DFT results

monoclinic PtNb₄ in C2/m, (110) surface plane, slab thickness = 13.0 Å
functional: TASK
work function φ: 3.68 eV

PtV2Te6, As substituting for Te (next to 1 Pt and 2 V) in a sheet, 1 in 18
functional: HSE06 hybrid DFT
work function φ: 5.12 eV

Sr2BiF2, (101) film, about 8 Å thick (on the ordered crystal's own axes), with Cl for the outermost F
functional: DFT-LDA
work function φ: 3.11 eV

orthorhombic NiNbAs in Pnma, (001) surface plane, slab thickness = 3.6 Å
functional: BLYP
work function φ: 3.48 eV

Hf3Ni2Si4 in C2/m, (010) surface, 7.8 Å film
functional: r2SCAN meta-GGA
work function φ: 4.46 eV

tetragonal Al₅NbTi₂ in I4/mmm, (100) surface plane, slab thickness = 7.8 Å
functional: DFT (PBEsol)
work function φ: 4.29 eV

CeSF in P4/nmm, (100) surface, 13.6 Å film
functional: DFT (PBEsol)
work function φ: 3.76 eV

rhombohedral Al₂Cu₃ in R3̄m, (101̄1) surface plane, slab thickness = 4.7 Å
functional: AM05
work function φ: 4.09 eV